thermal atomic layer deposition of Rh on Rh(100) using [RhCl(PF3)2]2 and H2O, doses: 10 Pa for 2 s then 100 Pa for 10 s, with 5 s purges by a mean-field microkinetic model on rev-vdW-DF2 (worse than guessing on published processes) (remark: this model missed its lab check; saturation is unsure, as dense layers rebuild the surface; unlimited, CVD-like growth from an endless supply of gas, with solid RhO2 favoured) -> net Rh growth per cycle (400 °C) 1.7 atoms/nm²